{"formula": "ordered IrGa0.2Al0.8", "sg": "No. 123", "xc": "GGA-PBEsol", "average volume per atom [A^3/atom]": 13}